DFT results

formula & symmetry & system & method & calculated VBM–CBM gap [eV] \\
\hline
hexagonal Hf6P2Pt & P-62m & - & MS-B86bl & 0.00 \\
trigonal Al3RhRu2 (10-10) surface & P-3m1 & 10.9 Å thin film & HSE12s & 0.00 \\